First-principles data

crystal; space group; case; method; remark; result
monoclinic Ta2NiGe; P2_1/m, No. 11; -; r2SCAN meta-GGA; -; density of states N(E) averaged over approximately E_F ± 0.2 eV 0.709 states/eV per atom
monoclinic CaFe4Al8; C2/m, No. 12; neutral N_i center, 26-atom host supercell, chemical potentials taken from the elemental phases; HSE06 hybrid DFT; doubtful: it includes the strain energy of another functional's geometry; formation enthalpy -0.47 eV
monoclinic La3PSe2; C2/m, No. 12; neutral Va_Se center (site 2 of 3), 36-atom host supercell, chemical potentials taken from the elemental phases; PET-OMat-S (machine-learned potential); -; formation enthalpy 4.49 eV
monoclinic Ba2Pt8As; Cm, No. 8; Sr_Ba center, 1/6 substitution; r2SCAN meta-GGA; -; energy of substitution -0.17 eV
ordered InP0.75As0.25; -; (11-20)-cut slab, ~10 Å thick ({110} of the parent cubic lattice); r2SCAN+D4; -; electron affinity χ 3.99 eV
trigonal TiCo2NiSi5; P3m1, No. 156; Mn_Ti center, 1/4 substitution; GGA-PBEsol; -; "cell length a 3.778 Å; c-axis lattice parameter 9.444 Å; mean distance between the dopant and its 10 nearest neighbours 2.533 Å; change in average atomic volume -1.126 %"
Nb3V3GeSi2; P-62m; -; GGA-PBEsol; -; net magnetization 0.29 μB per atom
tetragonal RuRh2Pt; I-4m2, No. 119; (100) surface, t_film = 5.7 Å; HSE03; -; computed E_gap 0.00 eV
monoclinic Co5Ni3Si4; Pm, No. 6; neutral Va_Ni center (site 2 of 3), 24 atoms per supercell; HISS; -; density of states N(E) averaged over approximately E_F ± 0.4 eV 0.283 states/eV per atom
monoclinic Pd3InSn2; C2/m, No. 12; Cd_In center, 1/6 substitution; r2SCAN meta-GGA; -; energy of substitution 0.45 eV
ZnGeO3; Pnma; (001) surface, 10.0 Å film; HSEsol; -; computed min. direct gap 3.246 eV
trigonal SrVZnF6; P312, No. 149; (11-20) surface, t_film = 8.1 Å; GGA-PBEsol; -; largest single-site spin moment (m_max) 2.353 μ_B
Cs2TiClBr5; I4mm; (100) surface, 11.2 Å film; HISS+SOC; -; ionisation energy 7.48 eV
orthorhombic Si4C; Imm2, No. 44; neutral Va_Si center (site 5 of 5), C-rich environment, 30 atoms per supercell; r2SCAN meta-GGA; -; formation enthalpy 2.79 eV
Nb2TiMoC4; I-4m2; neutral Ti-on-Nb antisite (site 2 of 2), 32-atom cell; v2-sregTM; -; density of states N(E) averaged over approximately E_F ± 0.4 eV 0.409 states/eV per atom
tetragonal ZrCoPt2; P4/mmm, No. 123; -; PBEsol+DMFT; -; "largest lasting magnetic moment of any d shell in the paramagnetic regime 0.606 μ_B; largest instantaneous d-shell magnetic moment 1.533 μ_B"
tetragonal AuGaSe2; I-42m, No. 121; -; PET-OMAD-S (machine-learned potential); -; ΔH_f -0.30 eV/atom
Mn2ZnC; R-3m; (11-20) surface, 5.6 Å film; HISS; -; computed E_gap 0.00 eV
triclinic NaMoO2; P-1, No. 2; vanadium replacing Mo (site 2 of 2), 1/8 substitution; optPBE-vdW; -; density of states N(E) averaged over approximately E_F ± 0.4 eV 0.205 states/eV per atom
orthorhombic PuNiC2; Amm2, No. 38; (010) surface, t_film = 9.0 Å; GGA-PBEsol; -; workfunction 3.82 eV
tetragonal TaCo4Ga3; I4/mmm, No. 139; -; r2SCAN meta-GGA; -; net magnetization 0.33 μB per atom
monoclinic TiNbCo8Cu2; Cm, No. 8; Zn_Cu center (next to 12 Co, 3 Cu and 1 Nb), 1/6 substitution; r2SCAN meta-GGA; doubtful; energy of substitution -0.49 eV
cubic SrAuP; P2_13, No. 198; -; HSE06 hybrid DFT; -; "cell length a 6.634 Å; mass density 7.180 g/cm3; mean nearest-neighbour (NN) spacing 2.662 Å; closest atom–atom distance 2.483 Å"
AgAl4; I4/mmm; (101) surface, 11.4 Å film; GGA-PBEsol; -; surface formation energy 1.10 J/m^2